Calculated properties

formula & symmetry & case & theory & remark & net magnetic moment μ [μB per atom] \\
\hline
yttrium nickel fluoride YNiF5 & C2/c, no. 15 & - & GGA-PBEsol & not the ground state & 0.29 \\
indium nickel oxide InNiO3 & R3c, no. 161 & - & r2SCAN+rVV10 & - & 0.20 \\
silver chromium telluride AgCrTe2 & R-3m, no. 166 & (10-10) surface, 3.4 Å film & MS1 & - & 0.79 \\
CoPt3Cu5 intermetallic & Fmm2, no. 42 & - & r²SCAN & - & 0.30 \\
CeCuOS & P4/nmm & - & SOGGA & - & 0.24 \\
lanthanum chromium nickel oxide La2CrNiO6 & R-3, no. 148 & - & TASK & - & 0.40 \\
TmAu2 intermetallic & I4/mmm, no. 139 & (001) surface, 9.0 Å film & GGA-PBEsol & - & 0.44 \\
Mn2In3 intermetallic & P4/m, no. 83 & - & AM05 & not the ground state & 1.46 \\
Fe2Co3 intermetallic & R-3m, no. 166 & - & r²SCAN & - & 2.27 \\
strontium uranium copper sulfide Sr2UCu2S5 & C2/m, no. 12 & - & HSE12 & - & 0.20 \\
RhCo3Ni2 intermetallic & P3m1, no. 156 & - & GGA-PBEsol & - & 1.14 \\
calcium cobalt manganese germanide CaCoMnGe2 & I-4m2, no. 119 & (100) surface, 7.9 Å film & DFT-LDA & - & 0.55 \\